First-principles data

At the HSE06 level, a Ti<sub>i</sub> center in GaAlSb<sub>2</sub> in P-4m2, No. 115 (ordered alloy) shows a nearest-neighbour Ti–Ga distance, charge state +2 of 2.78 Å and a nearest-neighbour Ti–Ga distance, charge state +1 of 2.72 Å.